First-principles data

We ran HSE06 ΔSCF on r²SCAN geometries on an O atom (neighbours In at 2.16 Å (which has 5 O), In at 2.18 Å (4 O), In at 2.27 Å (5 O), In at 2.30 Å (6 O); 2.48 Å from the defect) at an O vacancy holding one H (charge +1; as H on metal; the missing O was bonded to 2 In and 1 Ga; nearest metals In at 1.9 Å, Ga at 2.0 Å, In at 2.5 Å, In at 3.4 Å and In at 3.4 Å) in amorphous oxide of In and Ga in the atomic ratio 2:1 (remark: not checked against measurements; a learned potential made the glass; without the cell's charged background, about 0.2 eV higher per unit of positive charge) and found that its O 1s core-level binding energy shift relative to the O average in the defect-free film is 0.30 eV.